First-principles data

| Crystal | System | Functional | Remark | Result |
|---|---|---|---|---|
| a-Si$_3$N$_4$ with 4.3 NH$_2$/nm² and 4.3 NH/nm² | etch step (*N)2SiF2 + HF(g) → (*N)SiF3 + *NH (HF breaking the Si-N back bond; once the site has reacted with 1 HF; the site also has a dative bond to *NH), at the Si that starts bonded to F at 1.64, F at 1.68, N at 1.86, N at 1.96 and N at 1.97 Å, whose 1.86 Å bond breaks, 1.16 nm² cell | HSE06-D3(BJ)//r²SCAN+rVV10 | one patch of a glass that a learned potential made; one site of one small amorphous model; the surface is metastable, as it has a lower form | computed HOMO–LUMO gap of the thin slab before the step, including surface states 4.63 eV; vacuum-aligned HOMO level of the starting slab -5.87 eV; E$_{LUMO}$ − E$_{vac}$ of the slab before reaction -1.24 eV |
| α-cristobalite SiO2(101) with 4.9 single silanols per nm² | etch step (*O)3Si(CH3) + HF(g) + H2O(g) → (*O)2SiF(CH3) + *OH + H2O(g) (HF breaking the Si-O back bond, with H2O as the proton's relay), 1.63 nm² cell | HSE06-D3(BJ)//r²SCAN+rVV10 | - | computed HOMO–LUMO gap of the thin slab before the step, including surface states 7.57 eV; vacuum-aligned HOMO level of the starting slab -8.83 eV; E$_{LUMO}$ − E$_{vac}$ of the slab before reaction -1.27 eV; computed E$_g$ (thin slab with surface states, after the step, any gaseous product desorbed) 7.30 eV; highest occupied energy level of the slab relative to vacuum after the reaction step and removal of any gaseous product -8.56 eV; lowest unoccupied energy level of the slab relative to vacuum after the reaction step and removal of any gaseous product -1.26 eV |
| Si(100)-2×1 with the dangling bond of every dimer atom saturated by one H | etch step (*Si)2(*SiH)SiCl + HF(g) → (*Si)2SiClF + *SiH2 (HF breaking the Si-Si dimer bond), 1.18 nm² cell | r²SCAN+rVV10 | its k-points omit Γ, so the gap may be too wide | computed HOMO–LUMO gap of the thin slab before the step, including surface states 1.67 eV; computed E$_g$ of the thin slab at the TS, surface states included 1.70 eV; computed HOMO–LUMO gap of the thin slab with the reaction products adsorbed, including surface states 1.72 eV |
| Cl-terminated Ge(111) (one Cl per surface Ge atom) | etch step (*Ge)3GeCl + H2O(g) → (*Ge)3Ge(OH) + HCl(g) (H2O replacing Cl), 1.25 nm² cell | HSE06-D3(BJ)//r²SCAN+rVV10 | its k-points omit Γ, so the gap may be too wide | computed HOMO–LUMO gap of the thin slab before the step, including surface states 1.72 eV; vacuum-aligned HOMO level of the starting slab -6.54 eV; E$_{LUMO}$ − E$_{vac}$ of the slab before reaction -4.81 eV; computed E$_g$ of the thin slab at the TS, surface states included 1.73 eV; computed E$_g$ (thin slab with surface states, after the step, any gaseous product desorbed) 1.73 eV; highest occupied energy level of the slab relative to vacuum after the reaction step and removal of any gaseous product -6.47 eV |
| H-terminated 4H-SiC(0001) (one H per surface Si atom) | etch step (*C)3SiH + F2(g) → (*C)2SiHF + *CF (F2 breaking the Si-C back bond), 0.98 nm² cell | HSE06-D3(BJ)//r²SCAN+rVV10 | a ligand bridges two atoms, which the equation doesn't show; on the hexagonally stacked one of this polytype's two terraces | computed E$_g$ (thin slab with surface states, after the step, any gaseous product desorbed) 3.38 eV; highest occupied energy level of the slab relative to vacuum after the reaction step and removal of any gaseous product -6.70 eV; lowest unoccupied energy level of the slab relative to vacuum after the reaction step and removal of any gaseous product -3.32 eV |
| Si$_{0.5}$Ge$_{0.5}$(100) with Si–OH and Ge–H on every dimer, alternating between the two sides of the row | etch step (*Ge)(*GeH)(*Si)Si(OH) + H2O(g) → (*GeH)(*Si)Si(OH)2 + *GeH (H2O breaking the Si-Ge back bond), at the Si that starts bonded to O at 1.66, Si at 2.36, Ge at 2.39 and Ge at 2.47 Å, whose 2.39 Å bond breaks, 1.22 nm² cell | HSE06-D3(BJ)//r²SCAN+rVV10 | its k-points omit Γ, so the gap may be too wide; one random arrangement of the alloy | computed HOMO–LUMO gap of the thin slab before the step, including surface states 1.89 eV; vacuum-aligned HOMO level of the starting slab -4.99 eV; E$_{LUMO}$ − E$_{vac}$ of the slab before reaction -3.10 eV; computed E$_g$ of the thin slab at the TS, surface states included 1.72 eV; computed HOMO–LUMO gap of the thin slab with the reaction products adsorbed, including surface states 2.01 eV |
| amorphous Al$_2$O$_3$ with an areal fluorine density of 7.2 atoms/nm² | etch step *AlF2 + *O + HF(g) + H2O(g) → *AlF2-F + *O-H + H2O(g) (HF splitting its H-F bond over AlF2 and O, with H2O as the proton's relay), at a site with one Al that starts bonded to F at 1.65, F at 1.72, O at 1.79 and O at 1.82 Å, 1.11 nm² cell | HSE06-D3(BJ)//r²SCAN+rVV10 | one patch of a glass that a learned potential made; one site of one small amorphous model; the surface is metastable, as it has a lower form | computed HOMO–LUMO gap of the thin slab before the step, including surface states 5.53 eV; vacuum-aligned HOMO level of the starting slab -9.30 eV; E$_{LUMO}$ − E$_{vac}$ of the slab before reaction -3.77 eV |
| ZnO(10$\bar{1}$0) (wurtzite, P6_3mc, clean surface) | etch step PF3(g) → F (on 2 Zn) + PF2 (on 1 O and 1 Zn) (PF3 breaking its P-F bond), 1.34 nm² cell | HSE06-D3(BJ)//r²SCAN+rVV10 | - | computed HOMO–LUMO gap of the thin slab before the step, including surface states 2.51 eV; vacuum-aligned HOMO level of the starting slab -6.72 eV; E$_{LUMO}$ − E$_{vac}$ of the slab before reaction -4.21 eV; computed HOMO–LUMO gap of the thin slab with the reaction products adsorbed, including surface states 2.55 eV |